DFT results

An O atom (neighbours Ga at 1.86 Å (which has 4 O), Ga at 1.88 Å (4 O), Zn at 2.05 Å (5 O)) in am-InGaZnO$_{4}$ (quenched sample no. 1, free of defects, convolved with a 1 eV broadening function, energies calibrated on the observed peak of ZnO) was studied in r2SCAN with a full core hole (remark: such values missed their lab check; a learned potential made the glass), where its O K-edge XANES onset energy at σ = 0.25 Mb equals 532.15 eV, its O K-edge absorption centroid position in the 528–548 eV window equals 538.62 eV, its X-ray absorption peak energy E$_{p}$ (O K edge, 1st of 2 peaks) equals 534.7 eV and its energy of the 2nd of 2 maxima in the oxygen K-edge X-ray absorption spectrum equals 538.5 eV.